| Formula | Case | Theory | Remark | Result |
|---|---|---|---|---|
| hydroxylated bixbyite Y2O3(111) slab with 3.1 OH_br per nm² plus 3.1 adsorbed HCl per nm² | removal of one surface atom as H2O(g), 1.94 nm² supercell | r²SCAN+rVV10 | not checked against measurements; a rebuilt layer, which a real surface needn't reach; an upper bound | removal energy (at the easiest site found, with any ligands taken from the surface) 0.97 eV |
| non-crystalline In–Ga–Zn oxide with [In]:[Ga]:[Zn] = 5:1:6 | In atom (bonded to 5 O; 3.31 Å from the defect) at interstitial H (charge +1; as a hydroxyl; nearest metals Ga at 2.6 Å, In at 2.7 Å, In at 2.8 Å, In at 2.9 Å and Zn at 3.3 Å) | r2SCAN | not checked against measurements; a learned potential made the glass; without the cell's charged background, about 0.2 eV higher per unit of positive charge; with the core hole its sign may differ | initial-state In 1s binding-energy shift (relative to its element's mean in the defect-free film) -0.17 eV; initial-state In 1s binding-energy shift (relative to the same atom without the defect) 0.14 eV |
| interstitial Ta atom in organosilicate glass (SiCOH) with 25% CH2 bridges | average of the lowest-energy sites of the cells | HSE06 on r²SCAN geometries | not checked against measurements; the glass is a bond-switching model | transition level above valence band (+3/+2) 0.70 eV; transition level above valence band (+2/+1) 1.46 eV; transition level above valence band (+1/0) 3.24 eV |
| amorphous Si3N4 slab bearing 4.3 NH2 and 4.3 NH per square nanometer of surface | band of the antisymmetric N-H stretch of NH2 bonded to Si (the lower in wavenumber of 2 such; one mode per cell) at the reacting site after the step N-H* + SiMe3(NMe2) → N-SiMe3* + HNMe2, 1.2 nm² surface cell | PBEsol | such values missed their lab check in r2SCAN+rVV10; one small patch, and a learned potential made the glass; the product may have lower forms | harmonic wavenumber 3465 cm-1 |